Calculated properties

Pnma NiSi(010) ∥ TaN(0001) (WC-type, Ta-terminated) coincidence interface with C on an Si site, one solute atom per 1.42 nm², with TaN strained 3.5% and -3% to fit a 5:19 surface-cell match at 7.4° rotation by RPBE (remark: the same calculation in r2SCAN missed its lab check; an idealized interface, with no sites tried inside the TaN; the conductor would break within itself first) → Rice-Wang ΔW_sep per solute, solute retained on the cleaved TaN surface (< 0 embrittling) -0.91 eV
W solute at a Σ17 [001](410) symmetric tilt GB in fcc Cu, one impurity atom per 0.79 nm² by r2SCAN meta-GGA (remark: only its sign was checked against measurements) → Δ(2γ_int) per solute atom in the Rice-Wang model, solute in the as-cleaved position (negative = embrittling) 1.52 eV, segregation-induced change in ideal work of fracture per unit area, solute staying at its as-cleaved site 0.31 J/m2
In at the Mo/TiN coincidence phase boundary, (110) plane of Mo against the N-terminated (111) plane of TiN, one solute atom per 0.98 nm², with TiN strained 0.2% and -2.7% to fit a 14:13 surface-cell match at 0.8° rotation by RPBE (remark: the same calculation in r2SCAN missed its lab check; an idealized interface, with no sites tried inside the TiN; the fracture surfaces are metastable) → solute-induced change in the work of separation per solute atom in the Rice-Wang model, solute on the Mo side after fracture (negative = embrittling) -2.16 eV
coherent Ir(111)/Ru(0001) interface doped with Al, 0.77 nm² of interface per solute atom, supercell with 1:1 surface cells, rotation angle 0°, in-plane strains in Ru of 0.5% and 0.5% by RPBE (remark: the same calculation in r2SCAN missed its lab check; an idealized interface, with no sites tried inside the Ru; the conductor would break within itself first) → solute-induced change in the work of separation per solute atom in the Rice-Wang model, solute on the Ru side after fracture (negative = embrittling) 0.87 eV
Pd at the coincidence interface of Cu(001) with TiN(001), one solute atom per 0.83 nm², matched at 13:9 surface cells, rotated by 33.7°, TiN strained by 1.5% and 1.5% by r2SCAN meta-GGA (remark: this method missed its lab check; an idealized interface, with no sites tried inside the TiN) → Rice-Wang ΔW_sep per solute, solute retained on the cleaved TiN surface (< 0 embrittling) 2.21 eV, solute-induced change in the work of separation per unit area, with the solute left on the TiN fracture surface 0.43 J/m2
Ir (fcc) sigma-3 (112)[1-10] symmetric tilt grain boundary containing Mo, one impurity atom per 0.72 nm² by RPBE (remark: only its sign in r2SCAN was checked against measurements) → ΔW_sep per solute atom (Rice-Wang), solute at the most stable site of either fracture surface, negative for embrittlement -0.24 eV
hcp-Ru STGB (10-13)[1-210] with Sn solute, one impurity atom per 0.67 nm² by GGA-PBEsol (remark: only its sign in r2SCAN was checked against measurements) → ΔW_sep per solute atom (Rice-Wang), solute at the most stable site of either fracture surface, negative for embrittlement -2.15 eV
F at the coincidence interface of Ru(0001) with Si-terminated 3C-SiC(111), one solute atom per 0.76 nm², matched at 4:3 surface cells, rotated by 30°, SiC strained by 1.4% and 1.4% by r2SCAN meta-GGA (remark: this method missed its lab check; an idealized interface, with no sites tried inside the SiC; includes a transfer of charge that parted faces wouldn't have) → Rice-Wang ΔW_sep per solute, solute retained on the cleaved SiC surface (< 0 embrittling) -4.44 eV, solute-induced change in the work of separation per unit area, with the solute left on the SiC fracture surface -0.94 J/m2
molybdenum atom in place of aluminum at the Σ5 [001](310) symmetric tilt grain boundary in L12 Al3Sc, one impurity atom per 1.06 nm² by r2SCAN meta-GGA (remark: not checked against measurements) → ΔW_sep per solute atom (Rice-Wang), solute at the most stable site of either fracture surface, negative for embrittlement 1.01 eV, W_sep(segregated) − W_sep(clean), solute at the lowest-energy site on either fracture surface 0.15 J/m2, energy to transfer the solute from a substitutional site in bulk Al3Sc to its most stable site on either fracture surface -0.57 eV
Co-for-Al substitution at the CSL interface of RuAl(110) and 3C-SiC(111) (Si-terminated), one solute atom per 1.64 nm², with SiC strained 0.8% and -1.3% to fit a 13:20 surface-cell match at 16.1° rotation by RPBE (remark: the same calculation in r2SCAN missed its lab check; an idealized interface, with no sites tried inside the SiC; includes a transfer of charge that parted faces wouldn't have) → Rice-Wang ΔW_sep per solute, solute retained on the cleaved SiC surface (< 0 embrittling) 2.00 eV
Mn segregated at the Σ9 (221)[1-10] symmetric tilt grain boundary in bcc Mo, one impurity atom per 0.89 nm² by r2SCAN meta-GGA (remark: only its sign was checked against measurements) → ΔW_sep per solute atom (Rice-Wang), solute at the most stable site of either fracture surface, negative for embrittlement -0.21 eV, W_sep(segregated) − W_sep(clean), solute at the lowest-energy site on either fracture surface -0.04 J/m2
interstitial B at the coincidence interface of Al-terminated θ-CuAl2(001) with Ti(0001), one solute atom per 1.08 nm², matched at 3:15 surface cells, rotated by 15°, Ti strained by 0.1% and -3.6% by GGA-PBEsol (remark: the same calculation in r2SCAN missed its lab check; an idealized interface, with no sites tried inside the Ti; the partner has distorted; may depend strongly on the coverage; the interface was relaxed in a higher electronic state; a lower, rearranged form isn't counted; the conductor would break within itself first; the fracture surfaces are metastable) → Rice-Wang ΔW_sep per solute, solute retained on the cleaved CuAl2 surface (< 0 embrittling) 2.41 eV
Sb substituting for Si at the metastable form of the coincidence interface of Si-terminated NiSi2(111) with N-terminated TiN(111), one solute atom per 0.88 nm², matched at 7:12 surface cells, rotated by 10.9°, TiN strained by -2.8% and -2.8% by r2SCAN meta-GGA (remark: this method missed its lab check; an idealized interface, with no sites tried inside the TiN; the clean interface may be only metastable; the fracture surfaces are metastable; the conductor would break within itself first) → Rice-Wang ΔW_sep per solute, solute retained on the cleaved TiN surface (< 0 embrittling) -2.11 eV, solute-induced change in the work of separation per unit area, with the solute left on the TiN fracture surface -0.38 J/m2
Ti at the Rh(111)/N-terminated wurtzite AlN(000-1) coincidence interface, one solute atom per 0.75 nm², with AlN strained -0.1% and -0.1% to fit a 4:3 surface-cell match at 30° rotation by GGA-PBEsol (remark: the same calculation in r2SCAN missed its lab check; an idealized interface, with no sites tried inside the AlN; includes a transfer of charge that parted faces wouldn't have) → Rice-Wang ΔW_sep per solute, solute retained on the cleaved AlN surface (< 0 embrittling) -2.78 eV
Ru_Si substitutional defect at the Σ11 (113) symmetric [1-10]-tilt grain boundary in fluorite NiSi2, one impurity atom per 0.72 nm² by GGA-PBEsol (remark: not checked against measurements; the cut leaves faces that lie above the crystal's plain ones) → ΔW_sep per solute atom (Rice-Wang), solute at the most stable site of either fracture surface, negative for embrittlement 0.79 eV
Mg at the coherent interface of Rh(111) with Ru(0001), one solute atom per 0.75 nm², matched at 1:1 surface cells, rotated by 0°, Ru strained by -0.6% and -0.6% by GGA-PBEsol (remark: the same calculation in r2SCAN missed its lab check; an idealized interface, with no sites tried inside the Ru; the conductor would break within itself first) → solute-induced change in the work of separation per solute atom in the Rice-Wang model, solute on the Ru side after fracture (negative = embrittling) -0.15 eV
Ru substituting for Co at the coincidence interface of B20 CoSi(001) with O-terminated α-quartz SiO2(0001), one solute atom per 1.54 nm², matched at 8:7 surface cells, rotated by 0°, SiO2 strained by 2.9% and 1.8% by r2SCAN meta-GGA (remark: this method missed its lab check; an idealized interface, with no sites tried inside the SiO2; the partner has distorted; r2SCAN probably overstates its magnetism; the host has moments that may be an artifact; the interface was relaxed in a higher electronic state; the conductor would break within itself first; the fracture surfaces are metastable; the bare oxygen-rich face may have a lower form) → Rice-Wang ΔW_sep per solute, solute retained on the cleaved CoSi surface (< 0 embrittling) -0.12 eV, solute-induced change in the work of separation per unit area, with the solute left on the CoSi fracture surface -0.01 J/m2
Mn substituting for Si at the coincidence interface of Si-terminated CoSi2(111) with N-terminated wurtzite AlN(000-1), one solute atom per 1.10 nm², matched at 9:13 surface cells, rotated by 13.9°, AlN strained by 0.7% and 0.7% by GGA-PBEsol (remark: the same calculation in r2SCAN missed its lab check; an idealized interface, with no sites tried inside the AlN; the conductor would break within itself first; includes a transfer of charge that parted faces wouldn't have) → Rice-Wang ΔW_sep per solute, solute retained on the cleaved AlN surface (< 0 embrittling) -0.91 eV
B_Si substitution at the coincidence-site-lattice interface between tetragonal MoSi2(110) and bcc Ta(110), 1.06 nm² of interface per solute atom, supercell with 3:7 surface cells, rotation angle 24.7°, in-plane strains in Ta of 1.4% and -3.1% by RPBE (remark: the same calculation in r2SCAN missed its lab check; an idealized interface, with no sites tried inside the Ta; the conductor would break within itself first) → Rice-Wang ΔW_sep per solute, solute retained on the cleaved MoSi2 surface (< 0 embrittling) -0.12 eV